crystal & symmetry & case & functional & result \\
\hline
LaIrSb₂ & No. 129 & - & DFT (PBEsol) & lowest q = 0 optical phonon frequency ν_opt (minus sign if imaginary) 60.38 1/cm \\
CdPb2S3 & Immm & - & DFT (PBEsol) & lowest q = 0 optical phonon frequency ν_opt (minus sign if imaginary) -32.05 1/cm \\
TaNbRu₄Ni₂ & No. 139 & - & r2SCAN meta-GGA & lowest q = 0 optical phonon frequency ν_opt (minus sign if imaginary) 85.49 1/cm \\
YNbO₄ (yttrium niobate) & No. 141 & +1.5% shear strain between [100] and [001] & DFT (PBEsol) & lowest q = 0 optical phonon frequency ν_opt (minus sign if imaginary) 82.63 1/cm; direction-averaged optical dielectric constant 4.085; n_∞ (orientational average) 2.021 \\